First-principles data

## shandite In2Co3S2
r²SCAN results
electrons per atom (filled shells, Co 3d): 7.9
band centre from the Fermi level (filled shells, Co 3d): -1.74 eV
electrons per atom (filled shells, In 5s): 1.3
band centre from the Fermi level (filled shells, In 5s): -5.33 eV
electrons per atom (filled shells, In 5p): 1.9
electrons per atom (filled shells, S 3p): 4.5

## ScRu2Sn2 in Pmmn
r²SCAN results
electrons per atom (filled shells, Sc 3d): 1.8
band centre from the Fermi level (filled shells, Sc 3d): -1.96 eV
electrons per atom (filled shells, Ru 4d): 7.6
band centre from the Fermi level (filled shells, Ru 4d): -1.92 eV
electrons per atom (filled shells, Sn 5s): 1.3
band centre from the Fermi level (filled shells, Sn 5s): -7.85 eV

## Mg3Pd2 in R-3
r²SCAN results
electrons per atom (filled shells, Pd 4d): 9.7
band centre from the Fermi level (filled shells, Pd 4d): -3.20 eV

## AgZn2Ga3 in Fddd
r²SCAN results
electrons per atom (filled shells, Ag 4d): 9.7
band centre from the Fermi level (filled shells, Ag 4d): -5.64 eV
electrons per atom (filled shells, Zn 3d): 10
band centre from the Fermi level (filled shells, Zn 3d): -7.95 eV
electrons per atom (filled shells, Ga 4s): 1.3
band centre from the Fermi level (filled shells, Ga 4s): -6.39 eV

## LaTlK2O4 in No. 10
r²SCAN results
electrons per atom (filled shells, La 5d): 1.2
band centre from the valence band top (filled shells, La 5d): -1.79 eV
electrons per atom (filled shells, La 4f): 0.3
band centre from the valence band top (filled shells, La 4f): -0.70 eV
electrons per atom (filled shells, O 2p): 4.9
band centre from the valence band top (filled shells, O 2p): -1.08 eV

## NH3SO3 in No. 61
r²SCAN+rVV10 results
electrons per atom (filled shells, O 2p): 4.8
band centre from the valence band top (filled shells, O 2p): -2.45 eV

## Au2ScSb in No. 123
r²SCAN results
electrons per atom (filled shells, Sc 3d): 2.0
band centre from the Fermi level (filled shells, Sc 3d): -2.44 eV
electrons per atom (filled shells, Au 5d): 9.7
band centre from the Fermi level (filled shells, Au 5d): -4.66 eV
electrons per atom (filled shells, Sb 5s): 1.7
band centre from the Fermi level (filled shells, Sb 5s): -9.83 eV

## SnAc3N in No. 221
r²SCAN+rVV10 results
electrons per atom (filled shells, Sn 5p): 2.7
band centre from the Fermi level (filled shells, Sn 5p): -2.14 eV
electrons per atom (filled shells, N 2p): 3.8
band centre from the Fermi level (filled shells, N 2p): -3.16 eV

## Ti2VRh9 in P4/mmm
r²SCAN results
electrons per atom (filled shells, Ti 3d): 2.7
band centre from the Fermi level (filled shells, Ti 3d): -2.40 eV
electrons per atom (filled shells, V 3d): 3.7
band centre from the Fermi level (filled shells, V 3d): -2.29 eV
electrons per atom (filled shells, Rh 4d): 8.2
band centre from the Fermi level (filled shells, Rh 4d): -2.95 eV

## Cu3Er2RbS5 in No. 63
r²SCAN results
electrons per atom (filled shells, Rb 4p): 6.0
band centre from the valence band top (filled shells, Rb 4p): -11.04 eV
electrons per atom (filled shells, Er 5d): 2.0
electrons per atom (filled shells, Cu 3d): 9.7
band centre from the valence band top (filled shells, Cu 3d): -1.95 eV
electrons per atom (filled shells, S 3p): 4.9

## Ga2InZn in No. 11
r²SCAN results
electrons per atom (filled shells, Zn 3d): 9.9
band centre from the Fermi level (filled shells, Zn 3d): -7.90 eV
electrons per atom (filled shells, In 5s): 1.3
band centre from the Fermi level (filled shells, In 5s): -4.75 eV
electrons per atom (filled shells, In 5p): 1.8
band centre from the Fermi level (filled shells, In 5p): -4.11 eV

## Cu2PdMg in No. 123
r²SCAN results
electrons per atom (filled shells, Pd 4d): 9.6
band centre from the Fermi level (filled shells, Pd 4d): -3.44 eV
electrons per atom (filled shells, Cu 3d): 9.8
band centre from the Fermi level (filled shells, Cu 3d): -2.98 eV